Simulation summary

CuNbO<sub>3</sub> (P2<sub>1</sub>/c); r2SCAN; formation enthalpy: -2.1 eV per atom
FePdF6 (R-3); r²SCAN+U; formation enthalpy: -2.0 eV per atom